DFT results

crystal & system & method & remark & initial-state contribution to the In 1s binding energy shift from the average over In atoms in the defect-free film [eV] & In 1s binding energy shift without final-state effects, relative to the same atom in the absence of the defect [eV] \\
\hline
InGaZnO₄ (amorphous, quench rate = 270 K/ps) & In atom (bonded to 5 O; 3.36 Å from the defect) at an O vacancy (charge +2; the missing O was bonded to 3 In and 1 Ga; nearest metals In at 2.2 Å, In at 2.3 Å, Ga at 2.3 Å, In at 2.7 Å and In at 3.4 Å) & r²SCAN & not checked against measurements; a learned potential made the glass; the structure isn't a minimum in HSE06; without the cell's charged background, about 0.2 eV higher per unit of positive charge; with the core hole its sign may differ & 0.80 & 0.19 \\